| Crystal | Case | Method | Remark | q(E<sub>F</sub> = E<sub>VBM</sub>), Si<sub>0.75</sub>Ge<sub>0.25</sub> [e] | Most stable defect charge when the Fermi energy is at the bottom of the Si<sub>0.75</sub>Ge<sub>0.25</sub> conduction band [e] |
|---|---|---|---|---|---|
| near-interface Si vacancy in SiO<sub>2</sub>/Si<sub>0.75</sub>Ge<sub>0.25</sub>(001) with the Si<sub>0.75</sub>Ge<sub>0.25</sub> strained to match Si | Si<sub>0.75</sub>Ge<sub>0.25</sub> side of interface 1, d = 3.5 Å, NN = 1 Ge + 3 Si | r2SCAN | one site in one model; shallow levels aren't counted; a nearby site is lower; a lower state of another sort isn't counted; includes a wider rearrangement of the stack | 0.00 | -2 |